First-principles data

Cs2LiAgBrCl3 (Pmm2, no. 25) by vdW-DF-cx (remark: doubtful: it includes the strain energy of another functional's geometry) → enthalpy of mixing ΔH_mix from the P4mm end members Cs2LiAgBr4 and Cs2LiAgCl4 7.406 meV/atom